DFT results

| Crystal | System | Functional | Widest angle at germanium between two Ge–F bonds [degrees] |
|---|---|---|---|
| gaseous GeF3Cl⁻ | doublet, anion of: chlorotrifluorogermane | ωB97X-D3(BJ) | 101 |